First-principles data

HfO2/SiO2 on Si0.5Ge0.5(001) strained to Si, Si dangling bond (backed by two Si and one Ge) (charge -1; 0.2 Å into the Si0.5Ge0.5 from the Si0.5Ge0.5/SiO2 interface at the channel's upper face; nearest its centre are Si at 0.0 Å, Si at 2.4 Å and Si at 2.4 Å) in a stack by PBEsol on HSE06 geometries (remark: atoms' shifts narrowly missed their lab check; one small model of the interface; the alloy is an ordered stand-in) -> defect-induced initial-state Ge 2p core-level shift for one atom 3.8 Å from the defect center -0.33 eV, defect-induced initial-state Si 2p core-level shift for one atom 3.9 Å from the defect center -0.33 eV, defect-induced initial-state O 1s core-level shift for one atom 4.0 Å from the defect center -0.28 eV, defect-induced initial-state Ge 2p binding-energy shift averaged over 2 atoms 4.0 Å from the defect center -0.33 eV, defect-induced initial-state O 1s core-level shift for one atom 4.1 Å from the defect center -0.15 eV, defect-induced initial-state Si 2p core-level shift for one atom 4.1 Å from the defect center -0.30 eV